Computed values

Calculations on InPt5P (P4/mmm) (wavelength: 633, thickness: 10) with r2SCAN meta-GGA yield a chroma √(a*² + b*²) of 0.00, a solar absorptance of a flat surface of 41 %, a visible light transmission (VLT) at 10 nm film thickness of 16 %, a width of the hyperbolic energy window of 0.00 eV and a reflectance difference between polarizations at 633 nm of 1 points.

With GGA-PBEsol, we obtain for Nb2SnCCl2 (P-3m1) (wavelength: 633, thickness: 10) a chroma √(a*² + b*²) of 5, a solar absorptance of a flat surface of 36 %, a VLT of a 10 nm film of 41 % and a width of the hyperbolic energy window of 1.05 eV.

Calculations on Sn2MgCa (P4/mmm) (wavelength: 633, thickness: 10) with GGA-PBEsol yield a chroma √(a*² + b*²) of 4, a solar absorptance of a flat surface of 26 %, a visible light transmission (VLT) at 10 nm film thickness of 31 %, a width of the hyperbolic energy window of 0.00 eV and a reflectance difference between polarizations at 633 nm of 22 points.

Calculations on InSrN (P4/nmm) (wavelength: 633, thickness: 10) with r²SCAN+rVV10 yield a chroma √(a*² + b*²) of 9, a solar absorptance of a flat surface of 54 %, a visible light transmission (VLT) at 10 nm film thickness of 57 %, a width of the hyperbolic energy window of 0.67 eV and a reflectance difference between polarizations at 633 nm of 4 points.

Calculations on NbTe (Fm-3m) (wavelength: 633, thickness: 10) with r2SCAN meta-GGA yield a chroma √(a*² + b*²) of 13, a solar absorptance of a flat surface of 26 %, a visible light transmission (VLT) at 10 nm film thickness of 34 %, a width of the hyperbolic energy window of 0.00 eV, a reflectance difference between polarizations at 633 nm of 0 points and a redness minus yellowness (a* − b*) of -16.

Calculations on BaPd2Al2 (P4/nmm) (wavelength: 532, thickness: 10) with GGA-PBEsol yield a chroma √(a*² + b*²) of 19, a solar absorptance of a flat surface of 31 %, a visible light transmission (VLT) at 10 nm film thickness of 39 %, a width of the hyperbolic energy window of 0.00 eV and a reflectance difference between polarizations at 532 nm of 1 points.

Calculations on Th2BiSbN2 (Pccm) (wavelength: 1064, thickness: 10) with r2SCAN meta-GGA yield a chroma √(a*² + b*²) of 13, a solar absorptance of a flat surface of 42 %, a visible light transmission (VLT) at 10 nm film thickness of 70 %, a width of the hyperbolic energy window of 1.67 eV and a reflectance difference between polarizations at 1064 nm of 69 points.

With r2SCAN meta-GGA, we obtain for CuMg2 (Pnma) (wavelength: 633, thickness: 10) a chroma √(a*² + b*²) of 1, a solar absorptance of a flat surface of 17 %, a visible light transmission (VLT) at 10 nm film thickness of 24 %, a width of the hyperbolic energy window of 0.00 eV and a reflectance difference between polarizations at 633 nm of 5 points.

Calculations on Tl6Sr7I2 (I4/mmm) (wavelength: 633, thickness: 10) with r²SCAN+rVV10 yield a chroma √(a*² + b*²) of 10, a solar absorptance of a flat surface of 36 %, a visible light transmission (VLT) at 10 nm film thickness of 51 %, a width of the hyperbolic energy window of 0.46 eV and a reflectance difference between polarizations at 633 nm of 5 points.

With GGA-PBE, we obtain for ZnScGe (Pnma) (wavelength: 633, thickness: 10) a chroma √(a*² + b*²) of 1, a solar absorptance of a flat surface of 45 %, a VLT of a 10 nm film of 21 % and a width of the hyperbolic energy window of 0.00 eV.

Calculations on PbAgLu (F-43m) (wavelength: 633, thickness: 10) with r2SCAN meta-GGA yield a chroma √(a*² + b*²) of 2, a solar absorptance of a flat surface of 49 %, a visible light transmission (VLT) at 10 nm film thickness of 19 %, a width of the hyperbolic energy window of 0.00 eV and a reflectance difference between polarizations at 633 nm of 0 points.

With GGA-PBEsol, we obtain for Pd3Si (R-3c) (wavelength: 633, thickness: 10) a chroma √(a*² + b*²) of 3, a solar absorptance of a flat surface of 39 %, a visible light transmission (VLT) at 10 nm film thickness of 21 %, a width of the hyperbolic energy window of 0.00 eV, a reflectance difference between polarizations at 633 nm of 1 points and an average C_abs/V of a small sphere in water (λ = 400–700 nm) of 16.1 μm² per μm³.

Calculations on Tc3B4C (P-6m2) (wavelength: 633, thickness: 10) with r2SCAN meta-GGA yield a chroma √(a*² + b*²) of 5, a solar absorptance of a flat surface of 52 %, a VLT of a 10 nm film of 22 % and a width of the hyperbolic energy window of 0.00 eV.

With GGA-PBEsol, we obtain for Cd4Mg4Ba (I4/mmm) (wavelength: 800, thickness: 10) a chroma √(a*² + b*²) of 2, a solar absorptance of a flat surface of 22 %, a visible light transmission (VLT) at 10 nm film thickness of 26 %, a width of the hyperbolic energy window of 0.00 eV and a reflectance difference between polarizations at 800 nm of 4 points.

With r2SCAN meta-GGA, we obtain for RhTi (Cmcm) (wavelength: 633, thickness: 10) a chroma √(a*² + b*²) of 5, a solar absorptance of a flat surface of 43 %, a visible light transmission (VLT) at 10 nm film thickness of 21 %, a width of the hyperbolic energy window of 0.00 eV and a reflectance difference between polarizations at 633 nm of 3 points.

Calculations on NbSi (Cmcm) (wavelength: 1550, thickness: 10) with GGA-PBEsol yield a chroma √(a*² + b*²) of 6, a solar absorptance of a flat surface of 43 %, a visible light transmission (VLT) at 10 nm film thickness of 22 %, a width of the hyperbolic energy window of 0.00 eV and a reflectance difference between polarizations at 1550 nm of 15 points.

Calculations on PtZn6Ge (Fm-3m) (wavelength: 532, thickness: 10) with GGA-PBEsol yield a chroma √(a*² + b*²) of 5, a solar absorptance of a flat surface of 20 %, a visible light transmission (VLT) at 10 nm film thickness of 18 %, a width of the hyperbolic energy window of 0.00 eV and a reflectance difference between polarizations at 532 nm of 0 points.

Calculations on SrMg2Al2 (I4/mmm) (wavelength: 300, thickness: 10) with GGA-PBEsol yield a chroma √(a*² + b*²) of 4, a solar absorptance of a flat surface of 31 %, a visible light transmission (VLT) at 10 nm film thickness of 20 %, a width of the hyperbolic energy window of 0.00 eV and a reflectance difference between polarizations at 300 nm of 6 points.

With GGA-PBE, we obtain for ZnBeCu2 (P4/mmm) (wavelength: 800, thickness: 10) a chroma √(a*² + b*²) of 36, a solar absorptance of a flat surface of 21 %, a VLT of a 10 nm film of 61 % and a width of the hyperbolic energy window of 0.00 eV.

Calculations on TiTaS4 (P2/m) (wavelength: 633, thickness: 10) with r2SCAN meta-GGA yield a chroma √(a*² + b*²) of 19, a solar absorptance of a flat surface of 63 %, a visible light transmission (VLT) at 10 nm film thickness of 49 %, a width of the hyperbolic energy window of 0.46 eV and a reflectance difference between polarizations at 633 nm of 19 points.

Calculations on NiLuP (P-6m2) (wavelength: 633, thickness: 10) with GGA-PBE yield a chroma √(a*² + b*²) of 28, a solar absorptance of a flat surface of 51 %, a VLT of a 10 nm film of 43 % and a width of the hyperbolic energy window of 0.00 eV.

Calculations on SnZnPt (F-43m) (wavelength: 633, thickness: 10) with r2SCAN meta-GGA yield a chroma √(a*² + b*²) of 39, a solar absorptance of a flat surface of 23 %, a VLT of a 10 nm film of 57 % and a width of the hyperbolic energy window of 0.00 eV.

With GGA-PBE, we obtain for Ga3SrSi (I4mm) (wavelength: 800, thickness: 10) a chroma √(a*² + b*²) of 3, a solar absorptance of a flat surface of 35 %, a visible light transmission (VLT) at 10 nm film thickness of 14 %, a width of the hyperbolic energy window of 0.00 eV and a reflectance difference between polarizations at 800 nm of 13 points.

With GGA-PBEsol, we obtain for SnInTe (P3m1) (wavelength: 300, thickness: 10) a chroma √(a*² + b*²) of 4, a solar absorptance of a flat surface of 23 %, a visible light transmission (VLT) at 10 nm film thickness of 20 %, a width of the hyperbolic energy window of 0.00 eV and a reflectance difference between polarizations at 300 nm of 16 points.

With GGA-PBEsol, we obtain for Ti3CSb (Cmcm) (wavelength: 633, thickness: 10) a chroma √(a*² + b*²) of 3, a solar absorptance of a flat surface of 47 %, a VLT of a 10 nm film of 30 % and a width of the hyperbolic energy window of 0.00 eV.

Calculations on In2PdY (Cmcm) (wavelength: 633, thickness: 10) with GGA-PBEsol yield a chroma √(a*² + b*²) of 2, a solar absorptance of a flat surface of 43 %, a visible light transmission (VLT) at 10 nm film thickness of 25 %, a width of the hyperbolic energy window of 0.00 eV, a reflectance difference between polarizations at 633 nm of 11 points and an average C_abs/V of a small sphere in water (λ = 400–700 nm) of 17.1 μm² per μm³.

Calculations on PdCaGe3 (I4mm) (wavelength: 633, thickness: 10) with GGA-PBEsol yield a chroma √(a*² + b*²) of 7, a solar absorptance of a flat surface of 38 %, a visible light transmission (VLT) at 10 nm film thickness of 21 %, a width of the hyperbolic energy window of 0.00 eV and a reflectance difference between polarizations at 633 nm of 4 points.

Calculations on PtIrZr (Pnma) (wavelength: 450, thickness: 10) with GGA-PBEsol yield a chroma √(a*² + b*²) of 2, a solar absorptance of a flat surface of 42 %, a visible light transmission (VLT) at 10 nm film thickness of 16 %, a width of the hyperbolic energy window of 0.00 eV and a reflectance difference between polarizations at 450 nm of 3 points.

With GGA-PBEsol, we obtain for CaMg6B2 (P3m1) (wavelength: 800, thickness: 10) a chroma √(a*² + b*²) of 2, a solar absorptance of a flat surface of 15 %, a visible light transmission (VLT) at 10 nm film thickness of 32 %, a width of the hyperbolic energy window of 0.00 eV and a reflectance difference between polarizations at 800 nm of 5 points.

Calculations on NaPdAg6 (Fm-3m) (wavelength: 633, thickness: 10) with r2SCAN meta-GGA yield a chroma √(a*² + b*²) of 7, a solar absorptance of a flat surface of 20 %, a visible light transmission (VLT) at 10 nm film thickness of 46 %, a width of the hyperbolic energy window of 0.00 eV and a reflectance difference between polarizations at 633 nm of 0 points.

Calculations on GaPdMg2 (Fm-3m) (wavelength: 633, thickness: 10) with GGA-PBEsol yield a chroma √(a*² + b*²) of 6, a solar absorptance of a flat surface of 21 %, a VLT of a 10 nm film of 26 % and a width of the hyperbolic energy window of 0.00 eV.

Calculations on Sc2PbTe (P-6m2) (wavelength: 633, thickness: 10) with r²SCAN+rVV10 yield a chroma √(a*² + b*²) of 7, a solar absorptance of a flat surface of 57 %, a visible light transmission (VLT) at 10 nm film thickness of 31 %, a width of the hyperbolic energy window of 0.00 eV and a reflectance difference between polarizations at 633 nm of 11 points.